Within r²SCAN, orthorhombic La2IrCuGe4 in Amm2, no. 38 is found to have a formation energy of -0.79 eV per atom. Within r²SCAN, orthorhombic Zr6VRh5 in Immm, no. 71 is found to have a formation energy of -0.68 eV per atom. monoclinic NaBi5Ta4O18 in Cm, no. 8 was studied in r²SCAN, where its formation energy equals -2.31 eV per atom. tetragonal K2CaMgF6 in P4/mmm, no. 123 was studied in r²SCAN, where its formation energy equals -3.62 eV per atom.